Computed values

methylated amorphous SiO2 (a model of SiOCH), with 2.8 Si-CH3 and 1.4 OH per nm², triisobutylaluminium adsorbed, 1.45 nm² cell by r2SCAN+rVV10 (remark: crowded by its periodic images; one patch of a glass that a learned potential made; the slab may have a lower form) -> dipole moment change per cell upon adsorption (positive end outward = positive) -0.55 e Å, ZPE correction to E_ads 0.06 eV, harmonic adsorption entropy at 250 °C and 1 bar -230 J/(mol K)
clean ruthenium (0001) surface, trichloro(propyl)silane adsorbed, supercell area of 1.01 nm² by r2SCAN+rVV10 -> dipole moment change per cell upon adsorption (positive end outward = positive) 0.58 e Å, adsorption-induced work function change -1.06 eV, ZPE correction to E_ads -0.03 eV, harmonic adsorption entropy at 250 °C and 1 bar -185 J/(mol K)
bare C54-TiSi2(001), MoOF4 adsorbed, 1.57 nm² cell by r2SCAN+rVV10 (remark: a lower, reacted state exists; the slab has a lower form) -> dipole moment change per cell upon adsorption (positive end outward = positive) -0.38 e Å, adsorption-induced work function change 0.41 eV, ZPE correction to E_ads -0.01 eV, harmonic adsorption entropy at 250 °C and 1 bar -165 J/(mol K)
clean cobalt (0001) surface, MoOCl4 adsorbed, supercell area of 0.84 nm² by r2SCAN+rVV10 (remark: the adsorbed molecule has a nearly broken bond) -> dipole moment change per cell upon adsorption (positive end outward = positive) -0.22 e Å, adsorption-induced work function change 0.48 eV, ZPE correction to E_ads -0.02 eV, harmonic adsorption entropy at 250 °C and 1 bar -175 J/(mol K)
NiSi(010) without adsorbates, in the Pnma convention that takes b as the shortest axis, MoCl5 adsorbed, supercell area of 1.13 nm² by r2SCAN+rVV10 (remark: the slab has a lower form) -> dipole moment change per cell upon adsorption (positive end outward = positive) -0.44 e Å, adsorption-induced work function change 0.72 eV, ZPE correction to E_ads 0.04 eV, harmonic adsorption entropy at 250 °C and 1 bar -210 J/(mol K)
amorphous HfO2 surface with an OH density of 6.7 nm⁻², PH3 adsorbed, supercell area of 1.19 nm² by r2SCAN+rVV10 (remark: one patch of a glass that a learned potential made) -> dipole moment change per cell upon adsorption (positive end outward = positive) 0.13 e Å, ZPE correction to E_ads 0.06 eV, harmonic adsorption entropy at 250 °C and 1 bar -125 J/(mol K)
bare Mo(110), bis(ethylbenzene)molybdenum adsorbed, 1.12 nm² cell by r2SCAN+rVV10 (remark: crowded by its periodic images; the adsorbed molecule has a nearly broken bond) -> dipole moment change per cell upon adsorption (positive end outward = positive) 1.06 e Å, adsorption-induced work function change -1.78 eV, ZPE correction to E_ads -0.32 eV, harmonic adsorption entropy at 250 °C and 1 bar -231 J/(mol K)
clean tungsten (110) surface, H2O adsorbed on a full inhibitor layer of acetylacetone (enol) (bound by Hacac → C5H7O2* + ½ H2; 2.7 per nm²), supercell area of 1.48 nm² by r2SCAN+rVV10 -> dipole moment change per cell upon adsorption (positive end outward = positive) 0.05 e Å, adsorption-induced work function change -0.05 eV, ZPE correction to E_ads 0.11 eV, harmonic adsorption entropy at 250 °C and 1 bar -159 J/(mol K)
bare TiN(100) slab, butylamine adsorbed, supercell area of 1.16 nm² by r2SCAN+rVV10 -> dipole moment change per cell upon adsorption (positive end outward = positive) 0.42 e Å, adsorption-induced work function change -0.66 eV, ZPE correction to E_ads 0.05 eV, harmonic adsorption entropy at 250 °C and 1 bar -186 J/(mol K)
hydroxylated monoclinic ZrO2(-111), with 4.5 bridging OH per nm², H2O adsorbed on a full inhibitor layer of (dimethylamino)trimethylsilane (bound by SiMe3(NMe2) + H* → SiC3H9* + C2H7N; 3.0 per nm²), 1.33 nm² cell by r2SCAN+rVV10 -> dipole moment change per cell upon adsorption (positive end outward = positive) 0.08 e Å, ZPE correction to E_ads 0.11 eV, harmonic adsorption entropy at 250 °C and 1 bar -155 J/(mol K)
a-Si3N4 with 4.3 NH2/nm² and 4.3 NH/nm², hexamethyldisilazane adsorbed, supercell area of 1.16 nm² by r2SCAN+rVV10 (remark: one patch of a glass that a learned potential made; the slab has a lower form) -> dipole moment change per cell upon adsorption (positive end outward = positive) -0.09 e Å, ZPE correction to E_ads 0.04 eV, harmonic adsorption entropy at 250 °C and 1 bar -194 J/(mol K)
(2×1)-reconstructed Si0.5Ge0.5(100) with each dimer atom capped by one H, methylsilane adsorbed, supercell area of 1.22 nm² by r2SCAN+rVV10 (remark: one random arrangement of the alloy) -> dipole moment change per cell upon adsorption (positive end outward = positive) 0.09 e Å, ZPE correction to E_ads 0.02 eV, harmonic adsorption entropy at 250 °C and 1 bar -127 J/(mol K)